* monoclinic ZrO2 (space group P21/c), Co on Zr's site, net spin 4 μB at charge -1 and 3 μB at charge -2: DD-r²SCAN (remark: such values missed their lab check) relaxation energy (charge -1, from the geometry of charge -2) 0.99 eV, Huang Rhys factor (charge -1, from the geometry of charge -2) 20, effective phonon energy (charge -1, along the -1/-2 configuration coordinate) 42 meV, relaxation energy (charge -2, from the geometry of charge -1) 1.06 eV, Huang Rhys factor (charge -2, from the geometry of charge -1) 23, effective phonon energy (charge -2, along the -1/-2 configuration coordinate) 39 meV
* β-N4Si3 (space group P6_3/m, #176), Mg_Si defect, net spin 2 μB at charge 0 and 1 μB at charge -1: HISS (remark: from an extrapolated curve; such values missed their lab check) relaxation energy (charge 0, from the geometry of charge -1) 0.88 eV, Huang Rhys factor (charge 0, from the geometry of charge -1) 12
* monoclinic HfO2, Sr_Hf defect, net spin 0 μB at charge 0 and 1 μB at charge -1, in a metastable form at charge -1: HSE06 hybrid DFT (remark: one charge is never the lowest (negative U); from an extrapolated curve; such values missed their lab check) relaxation energy (charge 0, from the geometry of charge -1) 2.65 eV
* quartz (O2Si) (space group P3_221, #154), Fe_i defect, net spin 4 μB at charge +2 and 3 μB at charge +1: r2SCAN meta-GGA (remark: such values missed their lab check) relaxation energy (charge +2, from the geometry of charge +1) 0.99 eV, relaxation energy (charge +1, from the geometry of charge +2) 1.23 eV
* beta-Ga$_{2}$O$_{3}$, technetium on the gallium site, on Ga bonded to 6 O at 2.00 Å on average, magnetization 3 μB per cell at charge +1 and 2 μB per cell at charge 0: DD-r²SCAN (remark: such values missed their lab check) relaxation energy (charge +1, from the geometry of charge 0) 0.90 eV, Huang Rhys factor (charge +1, from the geometry of charge 0) 15, effective phonon energy (charge +1, along the +1/0 configuration coordinate) 54 meV, relaxation energy (charge 0, from the geometry of charge +1) 0.90 eV, Huang Rhys factor (charge 0, from the geometry of charge +1) 15, effective phonon energy (charge 0, along the +1/0 configuration coordinate) 53 meV
* α-Al2O3 (space group R-3c, #167), V_O defect, net spin 1 μB at charge +1 and 0 μB at charge 0: HSE06 hybrid DFT (remark: such values missed their lab check) relaxation energy (charge +1, from the geometry of charge 0) 1.69 eV, Huang Rhys factor (charge +1, from the geometry of charge 0) 27, effective phonon energy (charge +1, along the +1/0 configuration coordinate) 55 meV, relaxation energy (charge 0, from the geometry of charge +1) 1.62 eV, Huang Rhys factor (charge 0, from the geometry of charge +1) 26, effective phonon energy (charge 0, along the +1/0 configuration coordinate) 54 meV
* wurtzite GaN (space group P63mc), Mn on Ga's site next to a vacancy of Ga, net spin 5 μB at charge 0 and 4 μB at charge -1: r2SCAN meta-GGA (remark: the spin is unsure; a lower electronic state was found; such values missed their lab check) relaxation energy (charge 0, from the geometry of charge -1) 0.37 eV, Huang Rhys factor (charge 0, from the geometry of charge -1) 9.3, effective phonon energy (charge 0, along the 0/-1 configuration coordinate) 29 meV, relaxation energy (charge -1, from the geometry of charge 0) 0.37 eV, Huang Rhys factor (charge -1, from the geometry of charge 0) 8.0, effective phonon energy (charge -1, along the 0/-1 configuration coordinate) 35 meV
* 4H-CSi, Ti_i defect, net spin 3 μB at charge +1 and 2 μB at charge 0: DD-r²SCAN (remark: the spin is unsure; such values missed their lab check) relaxation energy (charge +1, from the geometry of charge 0) 0.30 eV, Huang Rhys factor (charge +1, from the geometry of charge 0) 4.7, effective phonon energy (charge +1, along the +1/0 configuration coordinate) 54 meV, relaxation energy (charge 0, from the geometry of charge +1) 0.27 eV, Huang Rhys factor (charge 0, from the geometry of charge +1) 4.2, effective phonon energy (charge 0, along the +1/0 configuration coordinate) 52 meV
* Si, H_i-C_Si, net spin 1 μB at charge 0 and 0 μB at charge -1: r2SCAN meta-GGA (remark: one charge would lose its carrier to a band; such values missed their lab check) relaxation energy (charge 0, from the geometry of charge -1) 0.08 eV, Huang Rhys factor (charge 0, from the geometry of charge -1) 3.2, effective phonon energy (charge 0, along the 0/-1 configuration coordinate) 23 meV, relaxation energy (charge -1, from the geometry of charge 0) 0.05 eV, Huang Rhys factor (charge -1, from the geometry of charge 0) 2.5, effective phonon energy (charge -1, along the 0/-1 configuration coordinate) 20 meV
* InGaZnO4 (space group P2/m), Al on Ga's site next to a vacancy of O, with its cations ordered, on the O site with 1 Ga + 3 In neighbours at a mean 2.15 Å, net spin 0 μB at charge +2 and 1 μB at charge +1: HISS (remark: one charge is never the lowest (negative U); the pair isn't bound at some charges; such values missed their lab check) relaxation energy (charge +2, from the geometry of charge +1) 1.15 eV, Huang Rhys factor (charge +2, from the geometry of charge +1) 42, effective phonon energy (charge +2, along the +2/+1 configuration coordinate) 23 meV, effective phonon energy (charge +1, along the +2/+1 configuration coordinate) 22 meV, emission width at 0 K (hole capture at charge +1) 0.47 eV
* bixbyite In2O3 (space group Ia-3), Cu on In's site, on the In site with 6 O neighbours at a mean 2.18 Å, net spin 2 μB at charge 0 and 1 μB at charge -1, in a metastable form at charge -1: r2SCAN meta-GGA (remark: one charge would lose its carrier to a band; such values missed their lab check) relaxation energy (charge 0, from the geometry of charge -1) 0.81 eV, Huang Rhys factor (charge 0, from the geometry of charge -1) 21, effective phonon energy (charge 0, along the 0/-1 configuration coordinate) 33 meV, effective phonon energy (charge -1, along the 0/-1 configuration coordinate) 28 meV
* wurtzite AlN (space group P63mc), interstitial H, net spin 0 μB at charge +1 and 1 μB at charge 0, in a metastable form at charge 0: DD-r²SCAN (remark: one charge is never the lowest (negative U); from an extrapolated curve; such values missed their lab check) relaxation energy (charge 0, from the geometry of charge +1) 1.41 eV, Huang Rhys factor (charge 0, from the geometry of charge +1) 31